DFT results

DFT-r2SCAN predicts that CaCoBN (space group #129) has a largest local spin moment inside an integration sphere of 1.41 μB.
DFT-r2SCAN predicts that Sc2NiPt3Ga2 (space group #156) has a ⟨V_Bader⟩(Sc) of 10.4 Å3, a ⟨V_Bader⟩(Ni) of 14.5 Å3, a ⟨V_Bader⟩(Pt) of 22.8 Å3 and a ⟨V_Bader⟩(Ga) of 13.8 Å3.
r²SCAN + spin-orbit coupling gives V2FePd8 (space group #12) a magnetocrystalline anisotropy constant of 0.28 MJ/m³ and an anisotropy energy E_ani of 0.092 meV per magnetic atom.
DFT-r2SCAN predicts that Zr4O5N2 (space group I4cm) has a r2SCAN band gap without spin-orbit coupling of 2.76 eV.
DFT-r2SCAN gives HfPtZn2 (space group Cmcm) a density of states at the Fermi level of 0.52 per eV per atom.
DFT-r2SCAN predicts that Cu5Te6 (space group #12) has a distance between the nearest copper and tellurium atoms of 2.58 Å.
DFT-r2SCAN gives Sr2HfNbO6 (space group #123) an electronic density of states N(EF) with SO coupling of 0.13 per eV per atom.
r²SCAN+rVV10 gives Ba5As9 (space group #43) a density of states at the Fermi level of 0.22 per eV per atom.
DFT-r2SCAN gives MgBe13 (space group Fm-3c) a single-crystal elastic constant C11 of 308 GPa, a single-crystal elastic constant C12 of -0.7 GPa and a single-crystal elastic constant C44 of 83.0 GPa.
DFT-r2SCAN predicts that ZrFe (space group #63) has a Zr 4d orbital occupancy per atom of 3.2, a Zr 4d-band center vs. EF (occupied states) of -1.96 eV, a Fe 3d orbital occupancy per atom of 6.7 and a Fe 3d-band center vs. EF (occupied states) of -2.68 eV.
r²SCAN+rVV10 predicts that Cu2InBr8 (space group C2/m) has a ΔEf of -0.48 eV atom⁻¹.
r²SCAN+rVV10 predicts that BaPb2MnSe4 (space group #63) has a magnetic moment per atom of 0.00 Bohr magnetons per atom.